Computed values

LAK ΔSCF on r2SCAN geometries run on amorphous InGaO_x (In/Ga = 3/1), In atom (neighbours O at 2.02, 2.14, 2.19, 2.22 and 2.26 Å; nearest metal In at 3.18 Å), defect-free, melt-quenched sample 6 (remark: not checked against measurements; a learned potential made the glass) finished: core-electron binding energy shift ΔCEBE of In 3d from the In mean in the defect-free film = 0.35 eV
r2SCAN ΔSCF run on amorphous InZnO_x (In/Zn = 2/1), In atom (neighbours O at 2.11, 2.12, 2.21 and 2.22 Å; H at 1.79 Å; nearest metal In at 3.24 Å; 1.79 Å from the defect) at an O vacancy holding two H (charge +2; as one H on metal and a hydroxyl; the missing O was bonded to 4 In; nearest metals In at 1.9 Å, In at 2.4 Å, In at 2.5 Å, In at 2.9 Å and Zn at 3.5 Å) (remark: not checked against measurements; a learned potential made the glass; without the cell's charged background, about 0.2 eV higher per unit of positive charge) finished: core-electron binding energy shift ΔCEBE of In 3d from the In mean in the defect-free film = 0.27 eV